DFT results

Crystal & Space group & Case & Method & Remark & E − E(P1 order, 50% unlike pairs) [meV atom⁻¹] \\
\hline
Ni2BrCl3 & P-1 & P-1 order with 50% unlike pairs & DFT-LDA & doubtful: it includes the strain energy of another functional's geometry & -1.305 \\
ZnIn3AsSe4 & P1 & P1 order with 44% unlike pairs & PBEsol+D3(BJ) & doubtful: it includes the strain energy of another functional's geometry & 5.014 \\
In$_3$ZnAsTe$_4$ & P1 & ordered, space group P1, 39% unlike pairs & GGA-PBEsol & - & 7.304 \\
Au$_2$BaSiS$_3$Se & C2 & ordered, space group C2, 40% unlike pairs & GGA-PBEsol & - & -1.317 \\
Ga$_2$ZnSeTe$_3$ & P1 & ordered, space group P1, 42% unlike pairs & PET-OMAD-S (machine-learned potential) & - & 3.431 \\